Calculated properties

Within r²SCAN+D3(BJ), GeAs2 (Pbam) is found to have a volume per atom of 23.8 Å^3/atom.
Within r²SCAN, tetragonal Sc₂GeO₂ (I4/mmm) is found to have an optical reflectance for 589 nm light of 13.15 %, a n(589 nm) of 0.990, an extinction coefficient κ (λ = 589 nm) of 0.774, a n(193 nm) of 1.302 and an extinction coefficient κ (λ = 193 nm) of 1.252.